DFT results

According to DFT (r2SCAN), cleavage on the (111) plane of Ge [Fd-3m] (cut between atomic planes 2.46 Å apart) has a decohesion stress at 1.4 Å opening without atomic relaxation of 10.7 GPa, a decohesion stress at 1.9 Å opening without atomic relaxation of 3.97 GPa, a decohesion stress at 2.6 Å opening without atomic relaxation of 0.97 GPa and a decohesion stress at 3.6 Å opening without atomic relaxation of 0.21 GPa.

According to HSE06 on r²SCAN geometries, an In atom (bonded to 5 O; 3.80 Å from the defect) at interstitial H (charge -1; as H on metal; nearest metals In at 1.8 Å, Zn at 2.5 Å, Ga at 2.9 Å, In at 3.1 Å and Ga at 3.1 Å) in a-InGaZnO4 cooled at a rate of 3 × 10¹² K/s (remark: such values missed their lab check, which had only other elements; a learned potential made the glass; usually not the lowest form at this charge; includes a lasting rearrangement of the glass) has a quadrupole coupling constant C_Q of ¹¹⁵In of -236 MHz.

According to PBEsol on r²SCAN geometries, an extra Cd atom in amorphous Si3N4 (charge 0, mean over cells' lowest sites) (remark: not checked against measurements; a learned potential made the glass; the guest binds to a flaw of the glass in some cells) has a solution energy with bulk cadmium as the reference state of 1.18 eV and an E_sol (ref. free Cd atom) of -0.02 eV.

At the PBEsol on HSE06 geometries level, an O vacancy with added H and F (charge +2; 0.6 Å into the amorphous InGaZnO4 from the interface; nearest its centre are F at 1.1 Å, Al at 1.8 Å and H at 2.1 Å) in a stack of amorphous Al2O3/amorphous InGaZnO4 heterostructure (remark: atoms' shifts narrowly missed their lab check; one small model of the interface; includes a wider rearrangement of the stack; an unsure alignment) shows a defect-induced In 3d core-level binding-energy shift without final-state effects, for an individual atom 4.5 Å from the defect centre of 0.25 eV.

According to DFT (PBEsol), the band of the symmetric N-C stretch of CH3 bonded to N (5 modes per cell) at the reacting site after the step Ta(NMe2)5 → Ta(NMe2)4* + NMe2* on clean Ru(0001) (1.0 nm² cell) (remark: another conformer than in r2SCAN+rVV10; the product may have lower forms) has a mean bond length ⟨r⟩ of the stretching bonds of 1.452 Å.

According to LAK on r²SCAN geometries, Zn2SnO4 (P4122) with Ga on 6.25% of the Zn sites (1.5×10²¹ cm⁻³) (periodic array of neutral dopants, site beside 6 O, at the undoped r2SCAN lattice, site symmetry 2, no spin-orbit coupling) (remark: not checked against measurements; another form is close in energy, and other methods may prefer it) has a free electrons per dopant of 1.

According to harmonic transition-state theory on r²SCAN+rVV10//rev-vdW-DF2, Co/Si-terminated CoSi2(110): SiClOC(CH3)(CHC(CH3)(O))* -> SiOC(CH3)(CHC(CH3)(O))* + Cl* (remark: the same calculation in rev-vdW-DF2 missed its lab check on barriers) has a log10 of the forward rate constant in s⁻¹ at 200 °C of 5.0, a log10 of the forward rate constant in s⁻¹ at 300 °C of 6.4, a log10 of the forward rate constant in s⁻¹ at 400 °C of 7.3 and a base-10 logarithm of the per-site reverse rate constant in s⁻¹ at 300 °C and unit coverages of 8.1.

At the DFT (r2SCAN) level, a Ga-site vacancy close to the Al2SiO5/GaN(0001) interface (4.1 Å into the GaN from interface 2, the N face, (000-1), of GaN against Al2SiO5, at a site bonded to 4 N, Fermi level at the VBM of GaN, against α-Ga) (remark: one site in one model; includes a wider rearrangement of the stack; an unsure charge correction; not checked against measurements) shows an E^f (q = +4) of 6.36 eV.

According to hybrid DFT (HSE06), V_O near the amorphous-Al2O3/ZnO(11-20) interface (5.6 Å into the ZnO from interface 2, at a site bonded to 4 Zn) (remark: one site in one model; a metastable level; this method missed its lab check) has a vertical charge transition level above the ZnO VBM (charge +2 → +1) of 2.77 eV, an ionic relaxation energy in charge state +1 after a vertical transition from charge state +2 of 0.85 eV, a vertical charge transition level above the ZnO VBM (charge +1 → +2) of 0.59 eV, an ionic relaxation energy in charge state +2 after a vertical transition from charge state +1 of 1.32 eV and a mass-weighted structural difference between the equilibrium geometries in charge states +2 and +1 of 6.5 amu^½ Å.

At the r²SCAN+rVV10 level, a substrate-free ZrO2 film with a thickness of 6 cation layers, cut parallel to the (111) plane of the polar Pca21 crystal (polar axis c, with 1 × (OH⁻ added on the positive face and H⁺ added on the negative face), doped with 2 Y for Zr and 1 O vacancy per 46 Å² cell, dopants in the outermost cation layer at the polarization's negative face) (remark: not checked against measurements; includes a lasting rearrangement of the host; sensitive to the arrangement of H; the k-mesh can miss a band edge) shows an ionization energy at the positive polar face of 6.53 eV, an IE of the P⁻ face of 5.37 eV, an EA of the positively polarized surface of 2.50 eV, an electron affinity (negative polarization face) of 1.35 eV and a theoretical Eg (counting any surface states) of 4.02 eV.

At the optB88-vdW//rev-vdW-DF2 level, CH on Ir(211) with 3.7 preadsorbed O atoms per nm² (1.09 nm² cell) (remark: the same calculation in rev-vdW-DF2 missed its lab check on clean surfaces) shows a ΔEf [CH4(g)/H2(g) reference] of 0.80 eV and a shift in adsorption energy vs. the clean surface (positive if weaker) of 0.29 eV.

According to DFT (r2SCAN), Mn on C's site in C [Fd-3m] (net spin 2 μB at charge +1 and 1 μB at charge 0) (remark: such values missed their lab check) has a PL FWHM (0 K, electron capture, initial charge +1) of 0.19 eV and a 0 K emission peak width (FWHM) for capture of a VBM hole by the 0 charge state of 0.18 eV.